DFT results

Compound & Symmetry & Theory & Result \\
\hline
Sc₆AsS₄ & Cmcm & r2SCAN & principal EFG component Vzz at the As site 9.57 ×10²¹ V/m²; As quadrupolar asymmetry parameter ηQ 0.69; unsigned quadrupole coupling constant (QCC) of As 72.0 MHz; highest NQR transition frequency for As 38.7 MHz \\
CoSn & P6₃/mmc & r2SCAN & plasma frequency ωp 3.75 eV; √⟨v_F²⟩ 4.35 ×10⁵ m/s; λ × ρ0 17.0 ×10⁻¹⁶ Ω m²; plasma frequency along the direction where it is lowest 2.41 eV; largest principal plasma frequency 4.27 eV; ρλ along the most favorable axis 13.8 ×10⁻¹⁶ Ω m² \\